Task: estimate the DFT (PBEsol) result for a neutral Mg vacancy (next to 12 Mg) in Mg14ZnGa [P-6m2] (48-atom cell) (remark: doubtful).
Answer: electronic density of states near the Fermi level (within about 0.4 eV) 0.368 states/eV per atom

Q: What does r²SCAN+rVV10 give for a neutral S vacancy (V_S) (site 5 of 8) in Pt2S8SnZr [P3m1] (36-atom supercell, referenced to the pure elements)?
A: The ΔEf is 2.22 eV.

Q: What does HSE06+D3(BJ) give for an isolated sheet of Ga6S2SeTe3 [Cm] (2-layer slab) (remark: doubtful)?
A: The CBM depth below vacuum is 3.30 eV.

Q: What does DFT (PBEsol) give for Co15Mo3Nb2Pt3Ta [P1]?
A: The electronic density of states near the Fermi level (within about 0.4 eV) is 0.843 states/eV per atom, the spin polarisation in the vicinity of the Fermi level is -9.03 %, the maximum spin magnetic moment on a single atom is 0.531 μB and the ΔH_mix relative to TaMoCo5Pt (P1) and NbMoCo5Pt (P1) is -0.256 meV per atom.

Q: What does DFT-LDA give for a neutral In-on-Sr antisite (site 1 of 2) in Sr3ScIn12 [P4/mmm] (32-atom cell, from the pure elements) (remark: doubtful: it includes the strain energy of another functional's geometry)?
A: The ΔEf is 1.90 eV.

Q: What does r2SCAN meta-GGA give for a (11-20) thin film of barium hexafluorotitanate (thickness ≈ 7 Å, H substituted for the outermost F)?
A: The CBM depth below vacuum is 3.90 eV.

Q: What does r2SCAN meta-GGA give for Ba4HfZrO8 [Cmmm]?
A: The V/N is 16.8 Å3/atom.

Q: What does DFT (PBEsol) give for the (10-10) surface of Zr2Si [P-62m] (6.3 Å film)?
A: The work function φ is 3.79 eV.

Task: estimate the r2SCAN meta-GGA result for Si on the In site (Si_In) in Ba4In2O [I4_1/amd] (substitution level 1/8).
Answer: cell length c 31.10 Å and relative change in mean atomic volume -0.350 %

Task: estimate the DFT (PBEsol) result for the Al2Au7Cu(100) surface [I4/mmm] (8.3 Å thick layer) (remark: doubtful).
Answer: electronic density of states near the Fermi level (within about 0.2 eV) 0.393 states/eV per atom

Task: estimate the DFT (PBEsol) result for BaO6Sr5 [C2/m] (remark: doubtful).
Answer: CBM effective mass 0.50 m_0

Task: estimate the r2SCAN meta-GGA result for the Hf2N2Se(100) surface [Immm] (7.1 Å thick layer).
Answer: CBM depth below vacuum 2.42 eV

Task: estimate the DFT (PBEsol) result for a neutral Pt vacancy (V_Pt) (site 3 of 4) in Pt9Sn2Zn [P4/mmm] (24-atom host supercell) (remark: doubtful: the average over energy may be far from the value at the Fermi level itself, and can even change the other way).
Answer: electronic density of states near the Fermi level (within about 0.4 eV) 0.577 states/eV per atom

Task: estimate the DFT (PBEsol) result for Sr on the Ca site (Sr_Ca) (site 1 of 2) in B3Ca4O10Sm [Cm] (substitution level 1/8).
Answer: calculated widest band gap in the vicinity of the Fermi level 2.319 eV and calculated energy of the lowest unoccupied state relative to the highest occupied state 0.169 eV

Task: estimate the r²SCAN+rVV10 result for ordered Sn0.2Ge0.8 [Cm].
Answer: electronic density of states near the Fermi level (within about 0.4 eV) 0.033 states/eV per atom

Q: What does HSE06 hybrid DFT give for the (100) surface of MnNi5 [Cmmm] (7.0 Å film)?
A: The electronic density of states near the Fermi level (within about 0.2 eV) is 0.200 states/eV per atom and the maximum spin magnetic moment on a single atom is 4.283 μB.

Task: estimate the HISS result for the MoN3Ta2(11-20) surface [P-6m2] (4.4 Å thick layer) (remark: doubtful: it includes the strain energy of another functional's geometry).
Answer: E_surf 3.13 J/m2

Q: What does HSE06 hybrid DFT give for Br on the Se site (Br_Se) in P3Se2TeY6 [P-1] (substitution level 1/6)?
A: The electronic density of states near the Fermi level (within about 0.4 eV) is 0.294 states/eV per atom.

Q: What does HSE06 hybrid DFT give for the Li2MgN2Zn(11-20) surface [R3m] (6.9 Å thick layer)?
A: The E_surf is 1.22 J/m2.

Task: estimate the HSEsol result for the Ba2Li2S5Th(010) surface [C2/m] (8.4 Å thick layer).
Answer: calculated bandgap 3.07 eV

Q: What does HSE06 hybrid DFT give for an isolated sheet of GeSbTe3 [R3m] (2-layer slab)?
A: The calculated bandgap is 0.00 eV.

Q: What does rev-vdW-DF2 give for a neutral H interstitial in SrMo2Si2C [P4/mmm] (24-atom cell)?
A: The electronic density of states near the Fermi level (within about 0.4 eV) is 0.478 states/eV per atom.

Task: estimate the r²SCAN+rVV10 result for In on the Si site (In_Si) (9-fold site) in LaNi6Si4 [P-6m2] (substitution level 1/12).
Answer: substitution energy E_sub 1.86 eV

Q: What does DFT (PBEsol) give for a (100) thin film of GeMn2SiY (thickness ≈ 8 Å, Fe substituted for the outermost Mn)?
A: The magnetization M is 0.67 μB/atom.